| crystal | space group | case | theory | remark | result |
|---|---|---|---|---|---|
| intermetallic Mg3Sn | P6_3/mmc | r2SCAN-optimized geometry | r2SCAN + Boltzmann transport with a constant mean free path | this method missed its lab check; a component's sign depends on the scattering that is assumed; the bands' parts of the mean Hall coefficient nearly cancel, so unequal scattering could change even its sign | ordinary weak-field Hall coefficient at 295 K (negative if electron-like) (field along a) -2.10 ×10⁻¹⁰ m³/C; ordinary weak-field Hall coefficient at 295 K (negative if electron-like) (field along c) -0.725 ×10⁻¹⁰ m³/C; ordinary weak-field Hall coefficient at 295 K (negative if electron-like) (averaged over directions) -1.65 ×10⁻¹⁰ m³/C |
| L21 ScNi2Ga | - | r2SCAN-optimized geometry | LAK + Boltzmann transport with a constant relaxation time | the same calculation in r2SCAN missed its lab check on Hall coefficients for a constant mean free path | ordinary weak-field Hall coefficient at 295 K (negative if electron-like) 1.09 ×10⁻¹⁰ m³/C |